With vdW-DF-cx, we obtain for SnMg4SiO8 [F-43m, cubic] a mean electron mass of 0.31 m_e.
Calculations on GaAlNi2Na4F14 [C2/m, monoclinic] with PBEsol (remark: not the ground state; doubtful) yield a mean electron mass of 4.10 m_e.
Calculations on Sn2Pb3GeP6 [P31m, trigonal] with r²SCAN+D3(BJ) yield a mean electron mass of 0.33 m_e.
Calculations on MoWSe3Te [Pmn21, orthorhombic] with optB88-vdW (remark: doubtful) yield a mean electron mass of 0.48 m_e.
Calculations on SnZn2Cd2GeO8 [Pmm2, orthorhombic] with PBEsol yield a mean electron mass of 0.15 m_e.
Calculations on VNbO5 [Pmn21, orthorhombic] with PBE yield a mean electron mass of 1.73 m_e.
Calculations on Al3AsSb2 [Imm2, orthorhombic] with PBEsol yield a mean electron mass of 0.34 m_e.
With PBE+D3(BJ), we obtain for a sheet of Hf2ZrS4Te2 [C2/m] (2 layers) (remark: doubtful: the gap is so narrow that the bands may be inverted) a mean electron mass of 0.39 m_e.
With rev-vdW-DF2, we obtain for a sheet of Sn3Ge5S3Se5 [Pm] (1 layer) a mean electron mass of 0.23 m_e.
Calculations on InScLa2O6 [P21/c, monoclinic] with LDA yield a mean electron mass of 0.86 m_e.
With LDA, we obtain for InGa3SeS3 [P3m1] a mean electron mass of 0.14 m_e.
Calculations on V2NbTaO10 [Pm, monoclinic] with r2SCAN (remark: doubtful) yield a mean electron mass of 1.49 m_e.
Calculations on Cs2Ga2Cl3F3 [R3m] with PBE (remark: doubtful) yield a mean electron mass of 0.64 m_e.
With PBEsol, we obtain for ScCu2AlO4 [C2/m] a mean electron mass of 0.66 m_e.
As measured, SnSe2 (trigonal, P-3m1) has an electron mass of 0.4 m_e. Calculations on tin(IV) selenide (SnSe2) [Fdd2, orthorhombic] with r2SCAN yield a mean electron mass of 0.26 m_e.
Calculations on SnGeSSe [R3m, rhombohedral] with GLLB-SC yield a mean electron mass of 0.30 m_e.